Simulation summary

LDA gives RbAgSiBr6 [P312] a lowest Γ-point phonon frequency excluding acoustic modes (imaginary reported as negative) of -26.61 cm^-1.
PBEsol+D3(BJ) predicts that CS2 [#62] (P = 1 GPa) has a lowest Γ-point phonon frequency excluding acoustic modes (imaginary reported as negative) of 31.90 cm^-1.
r²SCAN gives TlScS2 [#166] a lowest Γ-point phonon frequency excluding acoustic modes (imaginary reported as negative) of 52.64 cm^-1.
PBEsol gives Al3VTi4 [#139] a lowest Γ-point phonon frequency excluding acoustic modes (imaginary reported as negative) of 148.0 cm^-1.